Calculated properties

HISS run on SrCaCu2P2 (P-3m1), (11-20) surface, 8.0 Å film (remark: doubtful: this k-mesh is coarse for a metal) finished: IP = 3.9 eV
DFT-HSE06 run on monoclinic Hf2Fe7 (C2/m) finished: max. atomic spin moment m_s = 2.996 μB